Calculated properties

PBEsol gives BaMg2AuSi (I4mm) a second-order elastic constant C33 of 86.59 GPa, a second-order elastic constant C44 of 33.50 GPa, a polycrystalline Poisson's ratio ν (Hill average) of 0.265, a longitudinal wave velocity of the polycrystalline aggregate of 4.098 km/s, a transverse elastic wave velocity in the polycrystal of 2.317 km/s and a θD^el of 266.6 K.